DFT results

crystal	symmetry	case	theory	result
Na2YAsO4	P2/m	-	r2SCAN meta-GGA	lowest photon energy hν with α ≥ 10 μm⁻¹ 3.796 eV; reflectance R at λ = 589 nm 16.69 %; refractive index at 589 nm 2.381; imaginary refractive index (589 nm) 0.002; refractive index at 193 nm 2.301; imaginary refractive index (193 nm) 1.290
Ca2CdPBi	Cmc21	-	DFT (PBEsol)	lowest photon energy hν with α ≥ 10 μm⁻¹ 1.639 eV; reflectance R at λ = 589 nm 46.51 %; refractive index at 589 nm 4.880; imaginary refractive index (589 nm) 1.384; refractive index at 193 nm 0.950; imaginary refractive index (193 nm) 1.843
LaScAl2O6	P-3m1	-	r2SCAN meta-GGA	lowest photon energy hν with α ≥ 10 μm⁻¹ 5.052 eV; reflectance R at λ = 589 nm 11.27 %; refractive index at 589 nm 2.011; imaginary refractive index (589 nm) 0.000; refractive index at 193 nm 2.238; imaginary refractive index (193 nm) 0.545
sodium aluminum gallium fluoride Na4AlGaF10	C2/m	+3.6% shear deformation between [100] and [010]	r2SCAN meta-GGA	lowest photon energy hν with α ≥ 10 μm⁻¹ 7.969 eV; reflectance R at λ = 589 nm 2.089 %; refractive index at 589 nm 1.338; imaginary refractive index (589 nm) 0.000; refractive index at 193 nm 1.427; imaginary refractive index (193 nm) 0.000
POCl3	Pmn21	P = 4.5 GPa	GW (G0W0@HSE06)	lowest photon energy hν with α ≥ 10 μm⁻¹ 8.581 eV; reflectance R at λ = 589 nm 6.293 %; refractive index at 589 nm 1.670; imaginary refractive index (589 nm) 0.000; refractive index at 193 nm 1.819; imaginary refractive index (193 nm) 0.000
Li4SnSiS6	P1	+4.5% uniaxial strain along [100], other dimensions held	r2SCANh	lowest photon energy hν with α ≥ 10 μm⁻¹ 3.675 eV; reflectance R at λ = 589 nm 13.79 %; refractive index at 589 nm 2.181; imaginary refractive index (589 nm) 0.000; refractive index at 193 nm 2.524; imaginary refractive index (193 nm) 1.190
Ti4Co3IrBi4 intermetallic	P-43m	-	RS-DDH	lowest photon energy hν with α ≥ 10 μm⁻¹ 1.690 eV; reflectance R at λ = 589 nm 61.19 %; refractive index at 589 nm 5.945; imaginary refractive index (589 nm) 3.612; refractive index at 193 nm 1.587; imaginary refractive index (193 nm) 2.212
Cd4ZnS5	I-4m2	-2.4% biaxial strain in the (001) plane	BEEF-vdW	lowest photon energy hν with α ≥ 10 μm⁻¹ 2.718 eV; reflectance R at λ = 589 nm 20.47 %; refractive index at 589 nm 2.619; refractive index at 193 nm 2.017; imaginary refractive index (193 nm) 1.608
Mg2Cd2S3Se	R3m	constrained to the Mg2Zn2S3Se lattice	HSE06 hybrid DFT	lowest photon energy hν with α ≥ 10 μm⁻¹ 4.650 eV; reflectance R at λ = 589 nm 14.57 %; refractive index at 589 nm 2.235; imaginary refractive index (589 nm) 0.000; refractive index at 193 nm 2.976; imaginary refractive index (193 nm) 1.014
BeAg2SnTe3S	P1	-	DFT (PBEsol)	lowest photon energy hν with α ≥ 10 μm⁻¹ 1.159 eV; reflectance R at λ = 589 nm 29.25 %; refractive index at 589 nm 3.082; imaginary refractive index (589 nm) 0.873; refractive index at 193 nm 1.573; imaginary refractive index (193 nm) 2.026
Ca2HgO2I2	C2/m	-	HSE06 hybrid DFT	lowest photon energy hν with α ≥ 10 μm⁻¹ 4.318 eV; reflectance R at λ = 589 nm 13.65 %; refractive index at 589 nm 2.172; imaginary refractive index (589 nm) 0.000; refractive index at 193 nm 2.834; imaginary refractive index (193 nm) 1.301
SO3	P21/c	-	rev-vdW-DF2	lowest photon energy hν with α ≥ 10 μm⁻¹ 6.040 eV; reflectance R at λ = 589 nm 7.924 %; refractive index at 589 nm 1.784; imaginary refractive index (589 nm) 0.000; refractive index at 193 nm 2.450; imaginary refractive index (193 nm) 0.265
gold aluminum indium selenide AuAl3In2Se8	P-4	constrained to the AgAl3In2Se8 lattice	DFT (PBEsol)	lowest photon energy hν with α ≥ 10 μm⁻¹ 2.231 eV; reflectance R at λ = 589 nm 29.09 %; refractive index at 589 nm 3.290; imaginary refractive index (589 nm) 0.392; refractive index at 193 nm 1.889; imaginary refractive index (193 nm) 2.230
Li8SnGeO8	Amm2	+1.5% shear strain between [010] and [001]	GW (G0W0@r2SCAN)	lowest photon energy hν with α ≥ 10 μm⁻¹ 6.364 eV; reflectance R at λ = 589 nm 5.947 %; refractive index at 589 nm 1.645; imaginary refractive index (589 nm) 0.000; refractive index at 193 nm 1.995; imaginary refractive index (193 nm) 0.170
Ba2SbAsO6	Cm	-	DFT (PBEsol)	lowest photon energy hν with α ≥ 10 μm⁻¹ 1.466 eV; reflectance R at λ = 589 nm 17.59 %; refractive index at 589 nm 2.380; imaginary refractive index (589 nm) 0.358; refractive index at 193 nm 2.437; imaginary refractive index (193 nm) 0.803
zinc-blende MgTe	-	-4.5% [111] uniaxial strain	r2SCAN meta-GGA	lowest photon energy hν with α ≥ 10 μm⁻¹ 4.065 eV; reflectance R at λ = 589 nm 17.57 %; refractive index at 589 nm 2.443; imaginary refractive index (589 nm) 0.000; refractive index at 193 nm 2.195; imaginary refractive index (193 nm) 2.138